Computed values

amorphous Ta3N5, reaction Ta-N + H2O → Ta-OH + H-N of one molecule with one Ta-N bond, at one 2.17 Å bond picked as typical, with the attacked Ta bonded to 7 N, and the leaving N to 3 Ta at angles of 98° and 100° to the bond, before the molecule comes
functional: r2SCAN+rVV10
remark: a learned potential made the glass
partial charge of the attacked tantalum from Bader analysis: 2.57 e
Bader effective charge of the departing N atom: -1.44 e

amorphous Ta2O5, reaction Ta-O + NH3 → Ta-NH2 + H-O of one molecule with one Ta-O bond, at one 2.13 Å bond picked as typical, with the attacked Ta bonded to 6 O, and the leaving O to 3 Ta at angles of 98° and 147° to the bond, with the molecule beside it, before it reacts
functional: r2SCAN+rVV10
remark: a learned potential made the glass
partial charge of the attacked tantalum from Bader analysis: 2.94 e
Bader effective charge of the departing O atom: -1.28 e
Bader charge on the N atom of the molecule: -1.37 e
net atomic charge of the transferred H from Bader analysis: 0.50 e